According to r2SCAN ΔSCF on r2SCAN+rVV10 geometries, an N atom (bonded to 2 C and Si, and to In of the surface) of intact adsorbed SiMe2(NMe2)2 on clean InP(110) (coverage 0.68 per nm²) (remark: its lab check passed, but had no case like this) has a N 1s core-level binding energy (CLBE, from the surface's pre-adsorption vacuum level, aligned to one measured peak) of 404.06 eV.